Computed values

LDA on r2SCAN geometries run on InP (P6_3mc), glide on (11-22) with slip vector 1/3[-1-123], interplanar spacing 1.33 Å at the slip plane (remark: not checked against measurements) finished: unstable stacking energy, atoms relaxed only perpendicular to the fault plane = 1635 mJ/m²